crystal, system, theory, remark, isotropic part of the nitrogen-14 hyperfine tensor [MHz], axial part b of the ¹⁴N hyperfine interaction (A∥ = a_iso + 2b) [MHz], ¹⁴N nuclear quadrupole coupling constant [MHz], net spin within the atom's Voronoi cell [electrons]
aluminum nitride, "potassium replacing aluminum, charge +1, spin 3/2, about C3v symmetry, nucleus: N with 3 Al at 1.89 to 1.91 Å and 1 K at 2.33 Å, with the most spin, mean of 3 alike", PBEsol on HSE06 geometries, a state with opposed spins is lower; the ground state is unsure, 5.18, 10.1, 3.98, 0.642